Computed values

Formula, Symmetry, Case, Method, Remark, Binding energy Eb of the defect pair (negative for attraction) [eV]
V8CdIr7, Fmmm, close pair, DFT-PBEsol, doubtful, -0.050